With DFT (r2SCAN), we obtain for InAsO3 in Pnma an average partial charge on indium by Bader partitioning of 1.99 e, an average partial charge on arsenic by Bader partitioning of 1.78 e and an average partial charge on oxygen by Bader partitioning of -1.26 e.